Calculated properties

When Ga4AlP4As (space group Imm2, orthorhombic) (+0.8% biaxial strain in the (010) plane) is calculated with DFT-r2SCAN, the volume per atom is 21 Å³ per atom. We ran DFT (LDA) on Co4Si (space group I4/m, tetragonal) and found that its magnetic moment is 0.8 Bohr magnetons per atom.